1. ruthenium monosilicide [Pm3̄m], silicon-on-ruthenium-site plus ruthenium monovacancy pair: PBEsol (remark: the same calculation in r2SCAN missed its lab check on diffusion in compounds; may depend on the cell's size) migration energy ΔE_m 2.53 eV, activation energy for diffusion (formation + migration), stoichiometric crystal at 300 °C 6.24 eV, migration energy referenced to the lowest-energy metastable state on the migration path 2.50 eV
2. diamond cubic Si [Fd-3m], Ti migration by the interstitial mechanism, path: the lowest for long-range travel, charge 0: r²SCAN (remark: an unconfirmed saddle) migration energy ΔE_m 1.82 eV
3. titanium trialuminide [I4/mmm], hafnium diffusion by exchange with a vacancy, on Al's site, paired with a vacancy of Al: r²SCAN (remark: not checked against measurements; an upper bound; activation energies built on it missed their lab check) barrier to migration parallel to the (001) plane 1.85 eV, upper bound on the 3D migration barrier 2.45 eV, E_saddle,max (solute hops) − E_min (solute–vacancy pair) 0.91 eV
4. zinc blende boron nitride, chlorine interstitial migration, path: the lowest for long-range travel, charge +1: HSE06 (remark: not checked against measurements) migration energy ΔE_m 2.88 eV, migration volume (positive if pressure raises the barrier) -1.4 Å3, biaxial strain sensitivity of the activation energy for migration, (001) plane, tension positive, signed minimum over orientations -53 meV/%, highest slope of migration energy vs. tensile biaxial strain in the (001) plane among hop orientations 123 meV/%, lower limit over orientations of the slope of hopping barrier versus tensile strain, uniaxial loading along [110] -122 meV/%, upper limit over orientations of the slope of hopping barrier versus tensile strain, uniaxial loading along [110] 206 meV/%
5. isolated Ir adatom on an (110)-oriented fcc Ir surface, ideal cut: RPBE (remark: the same calculation in r2SCAN missed its lab check) migration barrier parallel to [1̄10] 0.92 eV, E_act for diffusion along [1̄10] (formation energy + hopping barrier) 1.47 eV, migration barrier across [1̄10] 0.92 eV, diffusion activation energy (formation + migration) across [1̄10] 1.47 eV
6. hexagonal lanthanum oxide, nickel interstitial migration, path: the lowest for long-range travel within one plane, charge 0: PBEsol (remark: not checked against measurements) migration energy ΔE_m 0.61 eV, migration volume (positive if pressure raises the barrier) -3.0 Å3, ∂E_m/∂ε_biax in the (001) plane, tensile strain positive 152 meV/%, lower limit over orientations of the slope of hopping barrier versus tensile strain, uniaxial loading along [100] 4 meV/%, upper limit over orientations of the slope of hopping barrier versus tensile strain, uniaxial loading along [100] 62 meV/%
7. C54 TiSi2 [Fddd], Al migration by the vacancy mechanism, path: the lowest for long-range travel within one plane, on Ti's site, paired with a vacancy of Ti: RPBE (remark: not checked against measurements) migration energy ΔE_m 3.78 eV
8. body-centered cubic molybdenum, diffusion of molybdenum-site titanium via molybdenum vacancies, path: the lowest for long-range travel: PBEsol migration energy ΔE_m 1.38 eV